Calculated properties

Compound & Symmetry & Method & Formation energy from the elements [eV atom⁻¹] \\
\hline
LiErSe2 & R-3m & r²SCAN & -1.96 \\
Sc3Mg2 & R-3m & r²SCAN & 0.02 \\